First-principles data

With HSE12, we obtain for Ba₂SrCaO₄ in P4/mmm (remark: doubtful: it includes the strain energy of another functional's geometry) a mixing energy relative to Sr₃CaO₄ and Ba₃CaO₄ in the Pm3̄m structure of 29.93 meV atom⁻¹.